Hf$_2$TeSe$_5$ (space group Pm, No. 6) / optB86b-vdW (remark: doubtful: it includes the strain energy of another functional's geometry) / energy relative to the composition-weighted average of HfTe$_3$ and HfSe$_3$ in their P-1 forms -9.891 meV per atom